DFT results

* AlSbSiB3N3Te (P3): r2SCAN+rVV10 formation energy -0.87 eV per atom
* PtNiMgCa6 (Immm): DFT-r2SCAN formation energy -0.30 eV per atom
* HfBe4N4 (I4/m): DFT-r2SCAN bulk modulus 238 GPa
* SnRbSb (P6_3mc): DFT-HSE06 theoretical least direct gap 0.66 eV, density 4.62 g/cm³, energy above competing phases -25 meV/atom